formula & system & functional & remark & oxygen-17 quadrupolar coupling C_Q [MHz] \\
\hline
amorphous InGaZnO4 of low density (5.24 g/cm³) & O atom (bonded to 2 In and 1 Ga; 2.02 Å from the defect) at an O vacancy (charge +2; the missing O was bonded to 1 In, 1 Ga and 1 Zn; nearest metals In at 2.2 Å, Zn at 2.2 Å, Ga at 2.8 Å, Zn at 3.1 Å and In at 3.5 Å) & HSE06 on r2SCAN geometries & such values missed their lab check; a learned potential made the glass; includes a lasting rearrangement of the glass & 6.14 \\